1. orthorhombic Mg2 S2 Se3 Zn3 (Imm2), under biaxial strain of +1% in the (010) plane: vdW-DF2 hole eff. mass (directional harmonic avg.) 0.444 m_0
2. C5H4N2O3Te2 (P-1), at 2 GPa: r2SCAN+D3(BJ) calculated bandgap 1.40 eV
3. K5CuSb2 (R-3m): GGA-PBEsol electron effective mass 0.19 m_0
4. Eu4Sb2O (I4/mmm): HSE06 hybrid DFT maximum local spin moment 6.731 μB
5. monoclinic C3 Ta2 Zr2 (C2/m), shear strain of +4.5% between the [001] and [010] directions: PET-OMat-S (machine-learned potential) strain energy per atom 12.33 meV atom⁻¹, τ 6.339 GPa
6. tetragonal Ga1 Ir2 W1 (P4/mmm): r2SCAN-L DOS near EF (about ±0.2 eV) 0.367 states/eV per atom, mean carrier speed at the Fermi energy 6.615 10⁵ m/s
7. tetragonal Co1 Pd2 Sc1 (P4/mmm): MACE-MPA-0 (machine-learned potential) (remark: without LO-TO splitting) maximum zone-center phonon frequency (no LO-TO splitting) 228 1/cm
8. rhombohedral Ag2 Al1 Hg1 Sc4 (R-3m): r2SCAN meta-GGA calculated bandgap 0.00 eV